Calculated properties

Compound, Case, Method, Remark, net growth per cycle (GPC) of Mo at 300 °C [atoms/nm²]
"two-step (AB) thermal ALD of Mo on single-crystal Mo(110), A = Mo(C6H6)(CO)3, B = (CH3)3CNH2", "doses: 10 Pa for 2 s then 100 Pa for 10 s, with 5 s purges", a mean-field microkinetic model on RPBE//rev-vdW-DF2 (worse than guessing on published processes), "this model missed its lab check; the model has no sink for the precursor's carbon, so any that stays limits growth; self-limited growth, with solid C favoured; the precursor alone deposits more if its residues can form a compound; not yet steady; growth that counts as self-limited may still rise with the dose", 0.88